Calculated properties

Task: estimate the r2SCAN result for Sc4OsCl4 [C2/c].
Answer: m*$_{DOS}$ (electrons) 5.5 m_e, effective density of states for electrons at T = 300 K 3.3e+20 cm^-3, spacing of the two lowest CBs 0.01 eV, hole effective mass 3.6 m_e, hole DOS mass m$_{dh}$ 8.0 m_e and effective density of states at the valence band edge at 300 K 5.7e+20 cm^-3

Task: estimate the r2SCAN result for YLa$_{2}$K$_{3}$O$_{6}$ [#12].
Answer: m*$_{DOS}$ (electrons) 1.5 m_e, effective density of states for electrons at T = 300 K 4.4e+19 cm^-3, spacing of the two lowest CBs 0.52 eV, hole effective mass 3.7 m_e, hole DOS mass m$_{dh}$ 6.5 m_e and effective density of states at the valence band edge at 300 K 4.2e+20 cm^-3

Task: estimate the r2SCAN result for BiYCa$_{2}$O$_{6}$ [#148].
Answer: m*$_{DOS}$ (electrons) 0.67 m_e, effective density of states for electrons at T = 300 K 1.4e+19 cm^-3, spacing of the two lowest CBs 2.86 eV, hole effective mass 2.5 m_e, hole DOS mass m$_{dh}$ 6.2 m_e and effective density of states at the valence band edge at 300 K 3.9e+20 cm^-3

Task: estimate the r²SCAN+U result for Sn$_{2}$FeF$_{6}$ [#14].
Answer: m*$_{DOS}$ (electrons) 1.5 m_e, effective density of states for electrons at T = 300 K 4.6e+19 cm^-3, energy separation to the next conduction band of the same spin 0.02 eV, hole DOS mass m$_{dh}$ 34 m_e, effective density of states at the valence band edge at 300 K 5e+21 cm^-3 and E(VB) − E(VB−1) in the spin channel of the valence-band maximum 1.38 eV

Task: estimate the r²SCAN+rVV10 result for C$_{13}$H$_{9}$BCl$_{3}$N [#2].
Answer: m*$_{DOS}$ (electrons) 3.3 m_e, effective density of states for electrons at T = 300 K 1.5e+20 cm^-3, spacing of the two lowest CBs 0.14 eV, hole effective mass 18 m_e, hole DOS mass m$_{dh}$ 11 m_e and effective density of states at the valence band edge at 300 K 9.7e+20 cm^-3

Task: estimate the r²SCAN+rVV10 result for Cs$_{3}$GeAsSe$_{5}$ [#14].
Answer: m*$_{DOS}$ (electrons) 2.0 m_e, effective density of states for electrons at T = 300 K 7e+19 cm^-3, spacing of the two lowest CBs 0.00 eV, hole effective mass 9.7 m_e, hole DOS mass m$_{dh}$ 8.9 m_e and effective density of states at the valence band edge at 300 K 6.7e+20 cm^-3

Q: What does r2SCAN give for YbPbBa$_{2}$O$_{6}$ [#2]?
A: The m*$_{DOS}$ (electrons) is 2.7 m_e, the effective density of states for electrons at T = 300 K is 1.1e+20 cm^-3, the energy separation to the next conduction band of the same spin is 0.16 eV, the hole effective mass is 3.1 m_e, the hole DOS mass m$_{dh}$ is 3.5 m_e and the effective density of states at the valence band edge at 300 K is 1.6e+20 cm^-3.

Task: estimate the r2SCAN result for PdLiCs$_{2}$F$_{6}$ [#12].
Answer: m*$_{DOS}$ (electrons) 13 m_e, effective density of states for electrons at T = 300 K 1.2e+21 cm^-3, energy separation to the next conduction band of the same spin 4.50 eV, ΔE from CBM to opposite-spin CBM 0.52 eV, hole effective mass 36 m_e and hole DOS mass m$_{dh}$ 13 m_e

Task: estimate the r²SCAN+U result for VSbF5 [C2/c].
Answer: m*$_{DOS}$ (electrons) 3.8 m_e, effective density of states for electrons at T = 300 K 1.9e+20 cm^-3, energy separation to the next conduction band of the same spin 0.67 eV, hole DOS mass m$_{dh}$ 41 m_e, effective density of states at the valence band edge at 300 K 6.5e+21 cm^-3 and E(VB) − E(VB−1) in the spin channel of the valence-band maximum 0.18 eV

Q: What does r²SCAN+rVV10 give for C$_{14}$H$_{12}$BClN$_{2}$O$_{2}$ [#12]?
A: The m*$_{DOS}$ (electrons) is 14 m_e, the effective density of states for electrons at T = 300 K is 1.4e+21 cm^-3, the spacing of the two lowest CBs is 0.54 eV, the hole effective mass is 27 m_e, the hole DOS mass m$_{dh}$ is 18 m_e and the effective density of states at the valence band edge at 300 K is 1.9e+21 cm^-3.

Task: estimate the r²SCAN+rVV10 result for CdBaOSe [#186].
Answer: m*$_{DOS}$ (electrons) 0.24 m_e, effective density of states for electrons at T = 300 K 2.9e+18 cm^-3, spacing of the two lowest CBs 0.49 eV, hole effective mass 1.2 m_e, hole DOS mass m$_{dh}$ 1.9 m_e and effective density of states at the valence band edge at 300 K 6.3e+19 cm^-3

Q: What does r2SCAN give for TiPuF$_{7}$ [#4]?
A: The m*$_{DOS}$ (electrons) is 3.7 m_e, the effective density of states for electrons at T = 300 K is 1.8e+20 cm^-3, the energy separation to the next conduction band of the same spin is 0.00 eV, the ΔE from CBM to opposite-spin CBM is 0.22 eV, the hole DOS mass m$_{dh}$ is 28 m_e and the effective density of states at the valence band edge at 300 K is 3.7e+21 cm^-3.